monoclinic C₁₂H₁₁ClN₂O₈ in C2/c | r2SCAN+rVV10 | average volume per atom: 9.8 A^3/atom